DFT-r2SCAN gives a (210)-oriented cubic LaPt3 surface (Pm-3m) an electron work function of 3.6 eV.
DFT-r2SCAN gives a (110)-oriented cubic La3SbI3 surface (I4132) an electron work function of 2.8 eV.
DFT-r2SCAN predicts that the (10-10) surface of Zr10Ga3Sb3 (P-62m) has an electron work function of 4.2 eV.
DFT-r2SCAN gives a (10-14)-oriented rhombohedral Pd3Ag4 surface (R-3m) an electron work function of 4.6 eV.
DFT-r2SCAN predicts that a (0001)-oriented hexagonal CaYIn surface (P63/mmc) has an electron work function of 2.6 eV.
r²SCAN+rVV10 gives the (110) surface of Li2InBi (Fm-3m) an electron work function of 3.6 eV.
DFT-PBEsol predicts that a (111)-oriented β-zirconium monosilicide surface has an electron work function of 4.2 eV.
DFT-r2SCAN predicts that a (116)-oriented tetragonal HfNi2Al5 surface (I4/mmm) (NM calculation) has an electron work function of 4.3 eV.